Calculations on an ordered monolayer of the sulfonic acid C8H18O3S (R-SO3H → RSO3* + ½ H2, R = octyl) on clean TiN(100) surface (4.48 molecules/nm², 2 per cell) with rev-vdW-DF2 yield a gauche defect count of the molecular tails of 0 per cell, an avg. no. of bonds to substrate of 2 per molecule and a mean d(O_mol–Ti_surf) of 2.08 angstrom.

With RPBE//r2SCAN+rVV10, we obtain for the reaction 1/2 F2(g) → F(surface) on initially bare GaAs(110), after adsorbing 11.8 F per nm² (1.35 nm² cell) (remark: r2SCAN+rVV10 missed its lab check on metals; a rebuilt layer, which a real surface needn't reach) a coverage-averaged reaction energy, 0 → this coverage of -3.04 eV and an average ΔE of reaction over the coverage range from 8.9 per nm² to the present coverage of -2.97 eV.

With LAK on r2SCAN+rVV10 geometries, we obtain for 2H-phase WS2 (P63/mmc) with 1% Te-for-S substitution (dopant concentration 3.7×10²⁰ cm⁻³) (bulk layered material, ordered neutral dopants, lattice constants fixed at pristine r2SCAN+rVV10 values, SOC neglected) (remark: not checked against measurements) an electron–dopant coupling strength (RMS matrix element × cell volume, Δk = 0.79 Å⁻¹, 0.02 eV from the CB edge) of 4 eV Å³.

With HSE06 on r2SCAN geometries, we obtain for an O atom (neighbours Ga at 1.90 Å (which has 4 O), Zn at 1.97 Å (4 O), Zn at 1.98 Å (4 O), Zn at 2.06 Å (3 O); 2.71 Å from the defect) at an O vacancy holding one H (charge +1; as H on metal; the missing O was bonded to 4 Zn; nearest metals Zn at 2.0 Å, Zn at 2.0 Å, Zn at 2.9 Å, Zn at 2.9 Å and Zn at 3.3 Å) in amorphous indium gallium zinc oxide with an atomic ratio of In:Ga:Zn = 1:3:6 (remark: such values missed their lab check; a learned potential made the glass) a ¹⁷O C_Q of -2.83 MHz and a η (EFG) of 0.75.